Relaxed structures from a DFT study of one Re atom on free-standing monolayer 1T-TiS2 with one S vacancy in the upper face

They can include metastable forms and reference structures, such as a clean host or a free molecule. Learned potentials proposed many of the starting structures, and made any amorphous part.

A slab (ReS31Ti16, net moment 1 μB), relaxed in r2SCAN+rVV10:
48
Lattice="13.645 0 0 -6.8225 11.8169 0 0 0 17" pbc="T T F"
S -0.147 1.993 6.706
S -5.09 10.692 6.668
S 3.696 2.024 6.754
S 10.053 2.045 6.773
S 6.84 7.74 6.85
S 5.094 10.836 6.802
S 8.494 4.829 6.89
S 1.696 4.887 6.949
S 5.139 4.891 6.943
S 3.373 7.811 6.91
S 1.631 10.799 6.935
S 6.847 1.963 6.99
S -1.733 4.966 6.971
S -0.059 7.865 7.013
S -1.724 10.858 7.061
S -3.477 7.985 7.185
Ti 1.799 1.028 7.591
Ti 6.757 9.712 7.946
Ti 11.662 1.134 7.979
Ti -0.047 3.919 8.296
Ti 3.467 3.941 8.312
Ti 8.548 6.617 8.251
Ti 1.665 6.846 8.345
Ti 5.066 6.84 8.345
Ti 3.376 9.817 8.266
Ti 8.425 0.948 8.391
Ti 5.102 1.011 8.435
Ti 10.238 3.949 8.374
Ti 0.015 9.796 8.425
Ti 6.818 3.866 8.46
Ti -1.785 6.927 8.474
Ti -3.416 10.117 8.517
S 10.357 0.006 9.609
S 1.663 2.583 9.569
S 11.954 2.795 9.648
S 5.168 8.909 9.592
Re 1.985 0.21 9.845
S 8.531 2.921 9.8
S 5.081 3.026 9.826
S 0.012 5.802 9.77
S 3.401 5.867 9.764
S 10.189 5.885 9.824
S 6.854 5.96 9.763
S 1.759 8.829 9.762
S -1.738 8.885 9.86
S 0.139 11.773 9.854
S -5.519 9.859 9.975
S 4.114 0.007 10.332

A slab (ReS31Ti16), relaxed in r2SCAN+rVV10:
48
Lattice="13.645 0 0 -6.8225 11.8169 0 0 0 17" pbc="T T F"
Re -6.82 11.816 6.867
S -0.003 2.224 6.991
S -4.893 10.703 6.99
S 4.894 10.708 6.993
S 3.526 2.035 7.139
S 10.116 2.037 7.135
S 6.822 7.747 7.139
S 6.822 1.982 7.286
S 5.13 4.916 7.289
S 8.517 4.919 7.286
S -1.737 4.971 7.271
S 1.734 4.971 7.272
S -3.386 7.824 7.267
S 3.384 7.827 7.271
S -0.001 7.879 7.296
S -1.647 10.838 7.266
S 1.648 10.836 7.269
Ti 1.883 1.085 8.392
Ti 11.761 1.085 8.382
Ti 6.822 9.643 8.395
Ti 5.164 0.969 8.706
Ti 8.475 0.972 8.699
Ti 6.826 3.937 8.749
Ti -0.003 4.026 8.659
Ti 3.43 3.985 8.703
Ti 10.22 3.991 8.698
Ti -1.702 6.906 8.703
Ti 1.695 6.902 8.7
Ti 5.085 6.854 8.704
Ti 8.565 6.86 8.706
Ti -3.344 9.81 8.654
Ti -0.006 9.838 8.702
Ti 3.335 9.812 8.657
S 3.3 0.032 9.967
S 10.336 0.037 9.963
S 1.675 2.847 9.96
S 11.959 2.844 9.96
S 5.193 8.941 9.961
S 8.444 8.944 9.966
S 6.818 0.014 10.133
S 5.097 2.949 10.109
S 8.537 2.949 10.106
S -0.004 5.888 10.123
S 3.413 5.908 10.129
S 6.818 5.928 10.109
S 10.219 5.905 10.133
S -1.728 8.876 10.123
S 1.721 8.877 10.123

A slab (ReS31Ti16, net moment 1 μB), relaxed in r2SCAN+rVV10:
48
Lattice="13.645 0 0 -6.8225 11.8169 0 0 0 17" pbc="T T F"
S 6.599 2.029 6.717
S 3.315 7.721 6.718
S 0.038 2.033 6.831
S 5.011 4.91 6.779
S 8.444 4.958 6.777
S 6.771 7.859 6.785
S 3.292 1.969 6.929
S -1.727 4.885 6.948
S 1.608 4.886 6.929
S -3.461 7.896 6.852
S -0.073 7.86 6.877
S -1.795 10.842 6.879
S 1.682 10.862 6.897
S 10.23 1.893 6.987
S -5.199 10.896 6.955
S 5.013 10.925 6.981
Ti 8.19 1.166 8.006
Ti 3.358 9.53 8.007
Ti 10.032 4.002 8.135
Ti 6.734 9.718 8.158
Ti -0.05 9.868 8.245
Ti 4.945 0.992 8.315
Ti 12.158 1.145 8.267
Ti 3.417 3.984 8.262
Ti 6.687 4.019 8.257
Ti 1.586 6.802 8.314
Ti 5.085 6.802 8.261
Ti -1.79 6.913 8.258
Ti 8.472 6.913 8.276
Ti -3.475 9.836 8.272
Ti 1.645 1.012 8.439
Ti -0.045 3.933 8.437
S 6.831 0.062 9.605
S 8.43 2.913 9.591
S 1.723 8.903 9.603
S 4.985 8.862 9.599
S 5.082 2.971 9.695
S 3.37 5.937 9.694
S 6.775 5.927 9.687
S 10.134 5.898 9.653
S 8.434 8.845 9.664
S -1.757 8.873 9.682
S -0.081 5.95 9.761
S -3.456 11.795 9.769
S 11.639 2.99 9.894
S 1.837 3.08 9.938
S 6.653 11.598 9.9
Re -0.058 1.974 10.283

A slab (ReS31Ti16, net moment 1 μB), relaxed in r2SCAN+rVV10:
48
Lattice="13.645 0 0 -6.8225 11.8169 0 0 0 17" pbc="T T F"
S 7.04 2.03 6.724
S -3.319 7.722 6.725
S -0.039 2.034 6.829
S 8.63 4.907 6.796
S 5.201 4.955 6.781
S 6.874 7.854 6.783
S 10.347 1.972 6.933
S -1.615 4.887 6.933
S 0.071 7.859 6.889
S 3.458 7.893 6.858
S 1.793 10.842 6.888
S -1.679 10.858 6.897
S 3.418 1.894 6.983
S 1.724 4.885 6.955
S -5.012 10.928 6.985
S 5.196 10.899 6.956
Ti 5.453 1.157 8.011
Ti -3.356 9.533 8.012
Ti 3.603 4 8.141
Ti 6.901 9.715 8.144
Ti 8.702 0.995 8.326
Ti 1.49 1.153 8.259
Ti 6.952 4.018 8.267
Ti 10.234 3.98 8.272
Ti -1.592 6.799 8.327
Ti 8.561 6.805 8.267
Ti 1.776 6.908 8.278
Ti 5.152 6.915 8.271
Ti 3.469 9.841 8.277
Ti 0.046 9.862 8.262
Ti 11.998 1.023 8.441
Ti 0.034 3.932 8.439
S 6.808 0.062 9.615
S 5.21 2.911 9.591
S -4.996 8.866 9.593
S -1.73 8.907 9.615
S 8.554 2.972 9.703
S -3.378 5.94 9.704
S 3.512 5.899 9.662
S 6.867 5.924 9.687
S 5.211 8.843 9.663
S 1.754 8.876 9.694
S 0.077 5.951 9.772
S 3.447 11.791 9.772
S 2.016 2.985 9.906
S -6.658 11.598 9.907
S 11.8 3.075 9.957
Re 0.063 1.977 10.276

A slab (ReS31Ti16, net moment 3 μB), relaxed in r2SCAN+rVV10:
48
Lattice="13.645 0 0 -6.8225 11.8169 0 0 0 17" pbc="T T F"
S -5.173 10.464 6.645
S 3.711 2.278 6.818
S 6.8 7.624 7.018
S 5.106 10.825 7.045
S 10.167 2.024 7.134
S -3.417 7.747 7.089
S 3.393 7.842 7.138
S -0.025 7.887 7.144
S -1.776 10.91 7.098
S 1.66 10.875 7.122
S 0.037 1.951 7.214
S 6.881 2.037 7.162
S -1.683 4.907 7.242
S 1.728 4.949 7.19
S 5.162 4.941 7.249
S 8.543 4.855 7.22
Ti 2.099 0.769 7.409
Ti 6.8 9.53 8.151
Ti -3.462 9.676 8.334
Ti 11.751 0.955 8.373
Ti 5.2 1.114 8.474
Ti 3.388 9.841 8.466
Ti -0.068 9.896 8.487
Ti 8.489 0.987 8.627
Ti 3.333 3.902 8.612
Ti 10.208 3.973 8.62
Ti 0.113 4.051 8.645
Ti -1.668 6.845 8.605
Ti 5.043 6.806 8.645
Ti 8.569 6.793 8.621
Ti 1.684 7.003 8.573
Ti 6.825 3.977 8.705
Re 0.806 1.577 9.391
S 2.843 0.278 9.54
S 5.2 8.949 9.82
S 8.433 8.975 9.775
S 6.721 0.013 9.948
S 1.675 8.944 9.934
S -1.833 8.973 9.883
S 3.457 11.779 9.922
S -1.366 2.626 10.027
S 5.085 2.9 10.004
S -0.008 6.042 10.049
S 3.38 5.992 10.022
S 8.582 2.934 10.062
S -3.381 5.907 10.051
S 6.819 5.921 10.065
S 1.783 3.424 10.355

A slab (ReS31Ti16, net moment 3 μB), relaxed in r2SCAN+rVV10:
48
Lattice="13.645 0 0 -6.8225 11.8169 0 0 0 17" pbc="T T F"
S 3.714 2.263 6.693
S -5.333 10.461 6.763
S -3.456 7.749 7.003
S -1.767 10.883 6.953
S 6.936 1.994 7.076
S 8.501 4.853 7.121
S 5.095 4.956 7.146
S -0.055 7.827 7.078
S -1.742 4.835 7.185
S 1.596 4.854 7.158
S 3.301 7.92 7.188
S 6.749 7.855 7.182
S 1.761 10.808 7.186
S 10.347 1.906 7.325
Ti 2.178 0.753 7.406
S -0.104 1.812 7.413
Ti -3.38 9.708 8.292
Ti 5.256 1.075 8.359
Ti 8.491 6.817 8.44
Ti -0.19 9.843 8.416
Ti 3.31 3.851 8.505
Ti -1.709 6.782 8.482
Ti 1.615 6.813 8.507
Ti 8.587 0.962 8.608
Ti 6.786 3.973 8.568
Ti 10.181 3.963 8.619
Ti 5.001 6.825 8.563
Ti 7.05 9.742 8.633
Ti 0.021 3.936 8.737
Ti 3.067 9.688 8.787
Ti 11.908 1.222 9.061
Re 1.046 1.45 9.395
S 3.136 0.141 9.476
S -1.822 8.891 9.847
S 5.074 8.924 9.791
S 5.059 2.88 9.872
S 3.347 5.927 9.945
S 6.784 5.894 9.949
S 10.182 5.947 9.95
S -5.026 8.802 9.923
S -0.145 11.807 9.864
S 8.454 2.947 9.989
S -0.072 6.015 10.03
S 1.467 8.793 10.034
S 3.303 11.732 10.075
S 11.815 3.156 10.247
S 6.583 11.535 10.173
S 1.782 3.375 10.307

A slab (ReS31Ti16, net moment 1 μB), relaxed in r2SCAN+rVV10:
48
Lattice="13.645 0 0 -6.8225 11.8169 0 0 0 17" pbc="T T F"
S -1.878 4.949 6.41
S 8.392 4.857 6.535
S -3.502 7.816 6.464
S -0.011 7.875 6.524
S -5.24 10.629 6.457
S -1.703 10.855 6.489
S 6.812 1.947 6.62
S 6.73 7.864 6.644
S 10.282 1.877 6.684
S 3.415 2.034 6.657
S 1.765 4.903 6.651
S 3.374 7.947 6.718
S 1.777 10.793 6.672
S 4.958 4.864 6.778
S -0.021 1.967 6.951
Ti 1.907 0.676 7.76
Ti -0.16 4.239 7.763
Ti 10.065 4.028 7.903
Ti -1.802 6.959 7.861
Ti -3.321 9.74 7.873
Ti -0.12 9.84 7.934
Ti 5.125 0.94 7.999
Ti 8.489 6.797 7.962
Ti 1.63 6.858 7.974
Ti 8.45 0.973 8.056
Ti 6.695 3.922 8.066
Ti 5.061 6.819 8.105
Ti 7.05 9.626 8.151
Ti 3.095 9.705 8.288
Ti 11.752 1.241 8.364
Ti 3.181 3.79 8.424
Re 0.66 2.313 9.32
S 13.601 0.017 9.361
S 8.524 2.969 9.416
S -0.094 5.945 9.352
S 10.211 5.888 9.354
S -1.74 8.809 9.375
S 5.119 8.967 9.36
S -3.43 11.715 9.352
S -0.056 11.771 9.433
S 5.124 2.855 9.513
S 6.787 5.879 9.468
S 3.32 5.951 9.511
S -5.018 8.756 9.456
S 1.515 8.777 9.547
S 3.362 11.771 9.511
S -1.601 3.125 9.593
S 2.162 3.176 10.59

A slab (ReS31Ti16, net moment 3 μB), relaxed in r2SCAN+rVV10:
48
Lattice="13.645 0 0 -6.8225 11.8169 0 0 0 17" pbc="T T F"
S 0.007 2.295 6.559
S -1.87 4.984 7.07
S 1.87 4.986 7.072
S 3.651 1.973 7.193
S 6.82 2.035 7.246
S 9.995 1.968 7.203
S -0.001 7.891 7.211
S 5.215 4.993 7.263
S 8.426 4.993 7.257
S 6.82 7.886 7.353
S -3.468 7.987 7.366
S 3.465 7.989 7.373
S -1.736 10.777 7.374
S 1.734 10.776 7.379
S -5.352 11.245 7.785
S 5.344 11.256 7.822
Ti -0.001 3.968 8.161
Ti 3.547 4.043 8.54
Ti 10.092 4.052 8.535
Re -0.004 1.313 8.555
Ti -1.668 6.831 8.577
Ti 1.662 6.831 8.577
Ti 5.372 0.939 8.717
Ti 8.262 0.937 8.717
Ti -0.004 9.802 8.722
Ti 6.82 3.963 8.791
Ti 5.07 6.867 8.812
Ti 8.571 6.865 8.809
Ti 2.581 1.054 8.935
Ti 6.828 9.543 8.851
Ti -3.231 9.748 8.944
Ti 11.049 1.067 8.962
Ti 3.222 9.752 8.955
S -1.477 2.813 9.864
S 1.487 2.811 9.855
S -0.001 5.792 9.889
S 5.076 2.969 10.093
S 8.571 2.966 10.089
S -3.323 5.825 10.087
S 3.321 5.825 10.088
S 6.821 5.886 10.198
S -1.637 8.701 10.189
S 1.626 8.7 10.193
S -0.007 11.704 10.242
S -5.106 8.866 10.256
S 5.107 8.867 10.254
S -3.077 11.691 10.427
S 3.058 11.687 10.441

A slab (ReS31Ti16, net moment 1 μB), relaxed in r2SCAN+rVV10:
48
Lattice="13.645 0 0 -6.8225 11.8169 0 0 0 17" pbc="T T F"
S 0.138 2.606 6.406
S 9.9 2.031 7.354
S -1.776 4.888 7.437
S 1.957 5.024 7.399
S 8.4 5.012 7.442
S 6.812 7.801 7.467
S -0.022 7.883 7.521
S 5.309 10.93 7.465
S 3.535 2.014 7.64
S 6.712 2.014 7.595
S 5.208 4.977 7.572
S 3.409 7.938 7.581
S -3.43 7.976 7.579
S 1.668 10.804 7.633
S -1.749 10.856 7.653
Re 0.013 0.967 7.811
S -5.242 11.053 7.751
Ti 0.177 3.834 8.441
Ti 11.167 0.808 8.72
Ti 9.986 4.081 8.696
Ti -1.701 6.808 8.871
Ti 1.631 6.816 8.921
Ti 6.823 9.543 8.851
Ti 8.259 1.012 9.038
Ti 3.504 4.069 9.004
Ti 5.086 6.876 9.027
Ti 8.557 6.921 8.988
Ti -0.073 9.832 8.954
Ti 5.215 1.016 9.143
Ti 6.749 3.992 9.07
Ti 3.207 9.685 9.114
Ti -3.345 9.829 9.132
Ti 2.127 1.223 9.215
S -0.871 2.028 9.732
S -0.025 5.713 10.17
S 8.613 3.017 10.331
S 10.269 5.82 10.296
S 1.804 3.174 10.379
S 3.38 5.99 10.418
S 6.824 5.959 10.426
S -1.709 8.769 10.405
S 1.609 8.771 10.437
S 8.475 8.92 10.399
S 5.137 8.971 10.362
S 5.177 3.029 10.507
S -0.031 11.723 10.511
S 3.24 11.752 10.465
S -3.337 11.777 10.594

A slab (ReS31Ti16, net moment 3 μB), relaxed in r2SCAN+rVV10:
48
Lattice="13.645 0 0 -6.8225 11.8169 0 0 0 17" pbc="T T F"
S -0.145 2.165 6.603
S -5.274 10.607 6.91
S 3.536 2.194 6.951
S 3.336 7.718 7.003
S 6.668 2.059 7.074
S 5.033 10.813 7.096
S -1.809 10.856 7.127
S 1.713 4.934 7.164
S 5.089 4.927 7.191
S 8.449 4.931 7.161
S -0.096 7.848 7.157
S 6.779 7.81 7.184
S -3.483 7.854 7.158
S 1.675 10.893 7.195
S -1.747 4.859 7.253
S 10.24 1.876 7.37
Ti 1.655 1.01 7.589
Ti 12.301 1.02 8.292
Ti 3.355 9.537 8.26
Ti 8.22 1.156 8.389
Ti 4.923 1.028 8.55
Ti 10.033 4.011 8.477
Ti -3.484 9.802 8.495
Ti -0.09 9.877 8.5
Ti 6.732 9.882 8.531
Ti 0.143 3.795 8.583
Ti -1.768 6.81 8.57
Ti 5.109 6.811 8.597
Ti 1.556 6.854 8.601
Ti 8.45 6.956 8.618
Ti 3.304 3.971 8.659
Ti 6.667 3.991 8.669
S 2.934 0.213 9.659
Re 0.821 1.456 9.798
S 6.733 0.048 9.891
S -1.812 8.93 9.93
S 1.693 8.92 9.862
S 4.926 8.858 9.859
S -1.347 2.631 10.048
S 5.059 2.908 10.028
S 8.498 2.898 9.97
S 10.179 5.845 9.995
S -0.069 5.92 9.994
S 6.775 5.945 10.049
S 3.35 5.988 9.984
S 8.464 8.908 9.966
S 6.214 11.479 10.218
S 1.819 3.434 10.397

A slab (ReS31Ti16, net moment 1 μB), relaxed in r2SCAN+rVV10:
48
Lattice="13.645 0 0 -6.8225 11.8169 0 0 0 17" pbc="T T F"
S 0.008 1.979 6.523
S 2.002 5.061 6.471
S -1.839 4.991 6.574
S 3.463 1.952 6.704
S -3.484 7.837 6.73
S 0.065 7.959 6.662
S -5.222 10.674 6.733
S -1.692 10.853 6.751
S 5.231 4.892 6.901
S 6.817 7.841 6.923
S 3.514 8.083 7.001
S 6.968 1.881 7.061
S 8.664 4.708 7.061
S 1.904 10.84 7.169
Ti 0.118 4.156 7.491
S 10.688 1.759 7.858
Ti 1.592 0.918 7.957
Ti 1.746 6.852 8.039
Ti -1.643 6.994 8.039
Ti 3.377 3.878 8.145
Ti -3.364 9.828 8.124
Ti 4.956 0.924 8.207
Ti 8.608 6.768 8.22
Ti -0.133 9.766 8.207
Ti 6.744 3.919 8.376
Ti 10.611 4.124 8.428
Ti 5.152 6.913 8.382
Ti 7.079 9.687 8.417
Ti 8.226 0.753 8.64
Re -0.796 2.075 8.795
Ti 3.121 9.645 8.79
S 1.415 2.967 9.332
S 0.016 5.798 9.292
S 6.685 11.758 9.425
S -3.537 11.805 9.542
S 4.968 2.924 9.646
S 3.332 5.83 9.559
S -1.772 8.798 9.602
S 6.858 5.867 9.74
S -3.307 6.045 9.701
S -4.991 8.782 9.717
S 1.452 8.572 9.79
S 5.175 8.854 9.755
S -0.288 11.676 9.823
S 8.497 2.884 9.991
Ti 10.448 1.721 10.157
S 2.977 11.386 10.439
S -1.688 3.372 10.53

A slab (ReS31Ti16, net moment 3 μB), relaxed in r2SCAN+rVV10:
48
Lattice="13.645 0 0 -6.8225 11.8169 0 0 0 17" pbc="T T F"
S 0.109 2.181 6.499
S 3.648 2.05 6.797
S -1.823 4.909 6.933
S 1.938 5.038 6.854
S -3.42 7.801 7.017
S 0.029 7.892 6.985
S -5.126 10.665 6.984
S -1.657 10.781 6.988
S 6.846 1.992 7.076
S 8.469 4.884 7.088
S 5.222 4.974 7.114
S 6.821 7.808 7.12
S 3.509 8.042 7.234
S 10.122 1.875 7.297
S 1.804 10.789 7.269
Ti 0.105 4.129 8.011
Ti 2.194 0.838 8.073
S 5.507 11.459 8.203
Ti 5.184 0.94 8.412
Ti 3.503 3.928 8.361
Ti 10.144 4.039 8.445
Ti -1.667 6.858 8.378
Ti 1.717 6.885 8.36
Ti -3.314 9.73 8.392
Ti 7.023 9.574 8.517
Ti -0.069 9.793 8.464
Ti 8.202 0.911 8.608
Re -0.203 1.658 8.591
Ti 6.81 3.945 8.606
Ti 8.587 6.802 8.553
Ti 5.088 6.895 8.639
Ti 3.228 9.813 8.908
Ti 10.953 1.186 9.296
S 1.635 2.784 9.548
S 0.063 5.841 9.705
S -3.437 11.764 9.787
S 5.066 2.916 9.871
S 3.373 5.821 9.86
S -3.309 5.874 9.918
S -1.717 8.755 9.859
S 8.591 2.899 9.979
S -1.521 3.03 9.996
S 6.866 5.861 9.998
S 1.575 8.698 10.005
S -5.026 8.834 9.957
S 5.22 8.851 9.993
S -0.209 11.7 9.981
S 2.88 11.552 10.501

A slab (ReS31Ti16, net moment 3 μB), relaxed in r2SCAN+rVV10:
48
Lattice="13.645 0 0 -6.8225 11.8169 0 0 0 17" pbc="T T F"
S -2.111 5.069 6.757
S 2.103 5.063 6.767
S 3.471 2.002 7.146
S 10.169 2.001 7.143
S 6.821 7.76 7.109
S -3.517 7.931 7.14
S -0.003 7.866 7.076
S 3.511 7.928 7.139
S 6.822 1.974 7.184
S 5.19 4.928 7.207
S 8.454 4.93 7.206
S -1.738 10.838 7.19
S 1.733 10.836 7.188
S -0.002 1.96 7.349
S -5.194 10.899 7.314
S 5.189 10.896 7.311
Ti -0.008 4.47 7.405
Ti -1.849 6.991 8.412
Ti 1.842 6.987 8.411
Ti 6.821 9.532 8.449
Ti 3.375 3.928 8.541
Ti 10.276 3.928 8.534
Ti -0.003 9.809 8.501
Ti 5.223 0.962 8.643
Ti 8.414 0.958 8.639
Ti 1.938 1.121 8.577
Ti 11.7 1.117 8.572
Ti 5.099 6.768 8.629
Ti 8.542 6.768 8.633
Ti -3.474 9.935 8.639
Ti 3.471 9.932 8.636
Ti 6.825 3.895 8.663
Re -0.008 3.075 9.379
S -0.005 5.533 9.497
S -1.68 8.778 9.926
S 1.675 8.777 9.924
S 5.13 2.946 10.005
S 8.514 2.943 10.002
S -3.344 5.934 9.957
S 3.341 5.938 9.956
S 5.176 8.865 9.988
S 8.463 8.865 9.989
S 6.821 5.893 10.056
S -0.002 11.725 10.051
S -3.396 11.785 10.069
S 3.39 11.783 10.066
S 2.071 2.868 10.242
S 11.562 2.86 10.243

A slab (ReS31Ti16, net moment 3 μB), relaxed in r2SCAN+rVV10:
48
Lattice="13.645 0 0 -6.8225 11.8169 0 0 0 17" pbc="T T F"
S 5.168 10.471 6.646
S 9.929 2.28 6.803
S 6.845 7.632 7.012
S -5.101 10.828 7.048
S 3.477 2.037 7.12
S 6.763 2.05 7.142
S -3.393 7.842 7.14
S 3.414 7.752 7.087
S -1.662 10.869 7.12
S 1.763 10.901 7.088
S -0.042 1.935 7.224
S -1.727 4.943 7.19
S 1.682 4.906 7.245
S 5.117 4.87 7.202
S 8.484 4.943 7.236
S 0.022 7.886 7.153
Ti 11.529 0.775 7.412
Ti 6.839 9.538 8.149
Ti 3.446 9.687 8.33
Ti 1.914 0.97 8.375
Ti 8.421 1.095 8.456
Ti -3.408 9.853 8.483
Ti 0.048 9.897 8.502
Ti 5.168 0.991 8.602
Ti 10.307 3.885 8.6
Ti -0.12 4.042 8.648
Ti 3.471 3.991 8.594
Ti 1.659 6.84 8.604
Ti 5.08 6.813 8.608
Ti 8.606 6.808 8.639
Ti -1.697 7 8.573
Ti 6.838 3.978 8.695
Re -0.829 1.574 9.395
S 10.783 0.272 9.543
S 8.436 8.943 9.822
S 5.204 8.98 9.77
S 6.914 0 9.949
S -1.681 8.936 9.939
S 1.828 8.969 9.879
S -3.457 11.771 9.924
S 1.35 2.609 10.031
S 5.058 2.942 10.045
S 8.55 2.894 9.991
S 3.38 5.905 10.038
S -3.387 5.986 10.019
S 0.002 6.035 10.05
S 6.821 5.92 10.054
S -1.797 3.424 10.354

A slab (ReS31Ti16, net moment 3 μB), relaxed in r2SCAN+rVV10:
48
Lattice="13.645 0 0 -6.8225 11.8169 0 0 0 17" pbc="T T F"
S -0.11 2.186 6.498
S 9.989 2.051 6.799
S 1.822 4.909 6.938
S -1.941 5.038 6.858
S 3.418 7.8 7.02
S -0.033 7.891 6.99
S 5.121 10.667 6.979
S 1.651 10.783 6.991
S 6.792 1.992 7.081
S 5.175 4.885 7.093
S 8.42 4.975 7.116
S 6.82 7.808 7.123
S -3.511 8.041 7.236
S 3.521 1.877 7.297
S -1.805 10.789 7.272
Ti -0.109 4.131 8.016
Ti 11.442 0.836 8.073
S -5.512 11.461 8.198
Ti 8.454 0.94 8.413
Ti 10.137 3.93 8.363
Ti -1.721 6.889 8.365
Ti 1.661 6.857 8.383
Ti 3.304 9.73 8.39
Ti 3.502 4.036 8.451
Ti 6.613 9.578 8.513
Ti 0.068 9.791 8.473
Ti 5.437 0.908 8.618
Re 0.197 1.657 8.588
Ti 6.833 3.941 8.611
Ti 5.055 6.802 8.556
Ti 8.555 6.897 8.643
Ti -3.224 9.81 8.911
Ti 2.688 1.183 9.293
S 12.006 2.782 9.546
S -0.065 5.841 9.71
S 3.433 11.763 9.79
S 8.575 2.915 9.874
S 10.266 5.82 9.864
S 3.306 5.874 9.921
S 1.715 8.754 9.866
S 5.049 2.9 9.985
S 1.516 3.022 9.999
S 6.774 5.862 10.001
S -1.579 8.695 10.014
S 5.022 8.831 9.955
S 8.419 8.857 9.989
S 0.206 11.699 9.988
S -2.883 11.554 10.502

A slab (ReS31Ti16, net moment 1 μB), relaxed in r2SCAN+rVV10:
48
Lattice="13.645 0 0 -6.8225 11.8169 0 0 0 17" pbc="T T F"
S -0.137 2.607 6.408
S 3.74 2.031 7.357
S 1.772 4.887 7.439
S -1.96 5.023 7.398
S 5.243 5.013 7.443
S 6.831 7.803 7.467
S 0.019 7.883 7.521
S -5.308 10.931 7.465
S 6.927 2.015 7.598
S 10.104 2.013 7.638
S 8.432 4.978 7.571
S -3.412 7.938 7.583
S 3.428 7.976 7.58
S -1.674 10.805 7.637
S 1.743 10.856 7.654
Re -0.015 0.967 7.811
S 5.242 11.053 7.753
Ti -0.184 3.838 8.447
Ti 2.474 0.808 8.725
Ti 3.658 4.081 8.696
Ti -1.641 6.819 8.926
Ti 1.692 6.807 8.87
Ti 6.825 9.543 8.851
Ti 5.382 1.011 9.044
Ti 10.139 4.073 9.001
Ti 5.085 6.921 8.987
Ti 8.558 6.874 9.03
Ti 0.066 9.828 8.956
Ti 8.426 1.015 9.141
Ti 6.896 3.991 9.073
Ti -3.213 9.686 9.118
Ti 3.339 9.829 9.13
Ti 11.512 1.225 9.213
S 0.865 2.027 9.732
S 0.022 5.711 10.171
S 5.025 3.019 10.333
S 3.373 5.822 10.295
S -1.811 3.172 10.382
S -3.382 5.992 10.421
S 6.815 5.96 10.427
S -1.615 8.771 10.441
S 1.705 8.77 10.405
S 5.166 8.922 10.395
S -5.143 8.972 10.367
S 8.463 3.028 10.508
S 0.027 11.722 10.513
S -3.243 11.753 10.47
S 3.332 11.778 10.592

A slab (ReS31Ti16, net moment 1 μB), relaxed in r2SCAN+rVV10:
48
Lattice="13.645 0 0 -6.8225 11.8169 0 0 0 17" pbc="T T F"
S 8.584 4.705 6.726
S -1.523 10.83 6.724
S 3.459 1.938 6.782
S 6.89 1.89 6.799
S 5.132 4.837 6.783
S 5.041 10.834 6.829
S 10.287 1.871 6.934
S -1.671 4.842 6.89
S 1.715 4.876 6.86
S -3.421 7.841 6.897
S 0.051 7.825 6.889
S 1.782 10.773 6.934
S -0.019 1.867 6.957
S 3.454 7.882 6.956
S 6.891 7.911 6.984
S -5.147 10.694 6.982
Ti 8.547 6.517 8.012
Ti -3.111 9.956 8.01
Ti 1.861 0.983 8.141
Ti 5.158 6.699 8.142
Ti 5.212 1.001 8.268
Ti 8.495 0.962 8.277
Ti 6.82 3.788 8.269
Ti 10.311 3.784 8.329
Ti 0.035 3.891 8.28
Ti 3.41 3.898 8.271
Ti -1.695 6.844 8.262
Ti 1.728 6.824 8.279
Ti 0.137 9.795 8.328
Ti 6.57 9.953 8.257
Ti 11.933 0.915 8.44
Ti 3.433 9.825 8.441
S 6.906 5.851 9.593
S 10.172 5.891 9.617
S -1.757 8.863 9.615
S -3.355 11.71 9.591
S 1.771 2.881 9.663
S 5.125 2.907 9.688
S 8.525 2.924 9.707
S 3.47 5.826 9.663
S 0.012 5.86 9.696
S -0.012 11.771 9.706
S -1.665 2.934 9.774
S 1.705 8.774 9.773
S 5.245 8.581 9.906
S -6.546 11.782 9.908
S 10.059 0.058 9.959
Re 5.145 10.776 10.276

A slab (ReS31Ti16, net moment 3 μB), relaxed in r2SCAN+rVV10:
48
Lattice="13.645 0 0 -6.8225 11.8169 0 0 0 17" pbc="T T F"
S 0.198 2.171 6.654
S 5.172 10.596 6.881
S 10.135 2.165 7.095
S 6.823 7.67 7.148
S -5.109 10.788 7.092
S 3.479 2.048 7.23
S -1.752 4.964 7.247
S 6.811 2.012 7.302
S 1.704 4.929 7.329
S 8.457 4.949 7.34
S -3.385 7.848 7.251
S 3.433 7.837 7.291
S 0.04 7.909 7.286
S -1.666 10.888 7.258
S 1.755 10.883 7.272
S 5.078 4.867 7.376
Ti 12.091 0.967 7.679
Ti 1.573 1.015 8.305
Ti 6.866 9.577 8.287
Ti 8.487 1.128 8.603
Ti -0.135 3.802 8.576
Ti -3.388 9.872 8.571
Ti 3.507 9.894 8.59
Ti 5.056 0.961 8.742
Ti 3.331 3.856 8.738
Ti 10.296 3.962 8.671
Ti 1.652 6.829 8.718
Ti 8.589 6.831 8.733
Ti 4.995 6.85 8.741
Ti -1.673 6.979 8.687
Ti 0.102 9.896 8.685
Ti 6.798 3.996 8.813
S 10.912 0.175 9.751
Re -0.635 1.429 9.845
S 3.255 0.007 9.943
S 5.253 8.935 9.943
S 8.449 8.958 9.938
S -1.704 8.928 10.049
S 1.816 8.973 10.048
S 6.886 0.052 10.07
S 1.448 2.682 10.058
S 8.56 2.905 10.109
S -0.003 5.908 10.072
S -3.39 5.988 10.118
S 5.04 2.931 10.158
S 3.378 5.901 10.158
S 6.834 5.92 10.158
S -1.788 3.367 10.346
